Computed values

| Compound | Space group | System | Functional | Remark | Result |
|---|---|---|---|---|---|
| CaFe2Si4O12 | C2 | (11-1) surface, ending in 0.5 Ca (out of CaO) over O, from the bulk band edges | r2SCAN+U | - | ionization potential 7.02 eV |
| LaSeF | P6$_{3}$/mmc, #194 | vacant selenium site (Va$_\text{Se}$) | DD-RSH-CAM | further charges may be stable | transition level above valence band (+2/+1) 2.75 eV; transition level below conduction band (+2/+1) 0.31 eV |
| Ni(OH)2 | P-3m1 | (01-13) surface, ending in H (out of NiH2) over O, NiH (out of NiH2) and O | r2SCAN+U+rVV10 | - | empty surface states below conduction bottom 0.48 eV; tensile surface stress averaged over directions 0.4 N/m |
| α-ZnP$_{2}$ | P4$_{3}$2$_{1}$2, #96 | vacant phosphorus site (Va$_\text{P}$), 8b site (0.01, 0.02, 0.37), under growth conditions most favorable to the defect | r2SCAN with HSE06 band edges | - | formation energy with Fermi level in mid gap 2.41 eV |
| ordered inverse spinel Ga$_{2}$MgO$_{4}$ | P4$_{1}$22, #91 | magnesium-on-gallium antisite defect (Mg$_\text{Ga}$), Wyckoff position 4b at (0.5, 0.24, 0) | r2SCAN with HSE06 band edges | - | transition level above valence band (0/-1) 1.44 eV; transition level below conduction band (0/-1) 3.32 eV |
| Au$_{2}$SrO$_{4}$ | I4$_{1}$/a, #88 | vacant gold site (Va$_\text{Au}$) | r2SCAN with HSE06 band edges | - | transition level above valence band (+1/0) 0.91 eV; transition level below conduction band (+1/0) 2.35 eV; transition level above valence band (0/-1) 1.71 eV; transition level below conduction band (0/-1) 1.54 eV; transition level above valence band (-1/-2) 2.15 eV; transition level below conduction band (-1/-2) 1.10 eV |
| α-quartz SiO$_{2}$ | P3$_{2}$21, #154 | complex formed by a substitutional aluminum impurity at the silicon site and a substitutional gallium impurity at the silicon site (Al$_\text{Si}$–Ga$_\text{Si}$) | PBE0 | - | transition level above valence band (0/-1) 1.58 eV; transition level above valence band (-1/-2) 3.79 eV |
| Ta6S | P-1 | neutral S vacancy, S-rich | DFT (r2SCAN) | - | unrelaxed formation energy 3.87 eV; change of net moment 0.0 μB |
| PdN$_{2}$O$_{6}$ | P2$_{1}$/c, #14 | (001) surface plane, terminated by O over O | r2SCAN+rVV10 | - | outer atoms move out from slab middle (O) -0.52 Å |
| tetragonal BaTiO3 | P4mm | Ba vacancy, in the growth that favours it most | r2SCAN with HSE06 band edges | By its imaginary polar vibration the perfect crystal would distort at 0 K, and these numbers are for the undistorted form | formation energy with Fermi level in mid gap 1.46 eV |
| ZnS | P3m1, #156 | sulfur-on-zinc antisite defect (S$_\text{Zn}$), Wyckoff position 1b at (1/3, 2/3, 0.13) | r2SCAN with HSE06 band edges | - | emission width at 300 K (hole capture at charge -1) 0.52 eV |
| Co4Ga | I4/m | (101) surface, ending in half a plane of Ga over Co | DFT (r2SCAN) | - | surface energy 2.29 J/m² |